(113)-oriented titanium nitride surface in Fm-3m, cubic, unreconstructed Ti-ended (111) vicinal, 2nd-lowest-energy edge termination (PBEsol, midway μ), minimum coordination 3 on Ti, off-stoichiometry of +0.33 N per step period relative to bulk and terraces | RPBE on rescaled PBEsol geometries (remark: not checked against measurements) | work function: 3.22 eV; vs experimental value: TiN (Fm-3m): work function 4.7 eV
(010)-oriented zirconium disilicide surface in Cmcm, orthorhombic, C49 structure, axes c < a < b, 22.3 Å slab, relaxed in the 1×1 cell, a cut that shares one atomic plane's atoms between the two sides, with Si outermost on both sides | r²SCAN | work function: 4.55 eV; vs experimental value: ZrSi2 (Cmcm): work function 3.95 eV
(100)-oriented platinum surface in Fm-3m, cubic, no reconstruction | RPBE on rescaled PBEsol geometries (remark: not checked against measurements) | work function: 5.51 eV; vs experimental value: work function 5.84 eV (fcc, single crystal, (100) face, field emission probe hole)
nickel in Fm-3m, cubic, (11 -1 1) surface plane, non-reconstructed, misoriented from the (100) plane | LDA on rescaled PBEsol geometries (remark: not checked against measurements) | work function: 5.25 eV
Ru in P63/mmc, cleavage through a sheet of Mo on Ru sites in the (0001) plane, 3.95 Mo per nm² or 1 per 4 primitive cells of the plane, neutral cell, cut between atomic planes 2.13 Å apart, with Mo on the relaxed surface after cleaving | r²SCAN | work function (of the face with Mo): 4.97 eV
Ir in Fm-3m, (110) surface, 16.3 Å slab, relaxed in the 1×1 cell, cut between atomic planes 1.36 Å apart | r²SCAN (remark: r2SCAN probably overstates the clean faces' magnetism) | work function: 4.96 eV; vs experimental value: Ir (fcc, Fm-3m): work function 5.42 eV (single crystal, (110) face, field emission retarding potential)
copper in Fm-3m, cubic, cleavage along a (111) plane doped with In at Cu sites, 6.03 In atoms/nm² (1 per 3 primitive surface cells), charge-neutral supercell, cleaved between atomic layers 2.06 Å apart, In on the relaxed cleavage surface | r²SCAN | work function (of the face with In): 4.24 eV
Al(111) with Ga in a quarter of its top layer | GGA-PBEsol (remark: the added element's arrangement is assumed) | work function: 4.11 eV